| Crystal | Symmetry | Functional | Magnetic moment per atom [μ_B/atom] |
|---|---|---|---|
| BeHSbSr | P3m1 | r2SCAN | 0.00 |